When the Mn<sub>Ga</sub>–H<sub>i</sub> pair in wurtzite GaN (charge 0, spin 5/2, about C3v symmetry, nucleus: N with 4 Ga at 1.99 to 2.00 Å and 1 Mn at 2.46 Å, 2.46 Å from the atom with the most spin) is calculated with HSE06, the ¹⁴N Fermi contact hyperfine constant is 5.07 MHz, the ¹⁴N dipolar HFCC A<sub>dip</sub> (A∥ = A<sub>iso</sub> + 2A_dip) is 0.48 MHz, the ¹⁴N NQCC is 0.33 MHz, the η is 0.00, the Voronoi atomic spin population ρ is 0.065 electrons and the atomic s spin population ρ<sub>s</sub> (PAW sphere) is 0.009 electrons.

When the B<sub>Al</sub>–Be<sub>Al</sub> pair in w-AlN (charge 0, spin 1/2, about C1 symmetry, nucleus: N with 1 B at 1.60 Å and 2 Al at 1.95 to 1.96 Å, with the most spin) is calculated with HSE06, the ¹⁴N Fermi contact hyperfine constant is 27.5 MHz, the ¹⁴N dipolar HFCC A<sub>dip</sub> (A∥ = A<sub>iso</sub> + 2A_dip) is 37.1 MHz, the ¹⁴N NQCC is 4.95 MHz, the η is 0.44, the Voronoi atomic spin population ρ is 0.795 electrons and the atomic s spin population ρ<sub>s</sub> (PAW sphere) is 0.020 electrons.

We ran DD-PBE0 on HSE06 geometries on Cr on B's site in BN in F-43m (charge -1, spin 2, about Cs symmetry, nucleus: N with 3 B at 1.49 to 1.51 Å and 1 Cr at 1.86 Å, 1.86 Å from the atom with the most spin, mean of 2 alike) and found that its ¹⁴N Fermi contact hyperfine constant is -2.00 MHz, its ¹⁴N dipolar HFCC A<sub>dip</sub> (A∥ = A<sub>iso</sub> + 2A_dip) is 0.58 MHz, its ¹⁴N NQCC is -2.86 MHz and its Voronoi atomic spin population ρ is 0.066 electrons.

We ran HSE06 on an Ag<sub>Si</sub> center in beta-Si<sub>3</sub>N<sub>4</sub> (charge -1, spin 1, about Cs symmetry, nucleus: N with 2 Si at 1.67 to 1.68 Å and 1 Ag at 2.08 Å, 2.08 Å from the atom with the most spin) and found that its ¹⁴N Fermi contact hyperfine constant is 22.5 MHz, its ¹⁴N dipolar HFCC A<sub>dip</sub> (A∥ = A<sub>iso</sub> + 2A_dip) is 10.2 MHz, its Voronoi atomic spin population ρ is 0.398 electrons, its atomic s spin population ρ<sub>s</sub> (PAW sphere) is 0.021 electrons and its p-projected spin magnetization within the atom's PAW sphere is 0.277 electrons.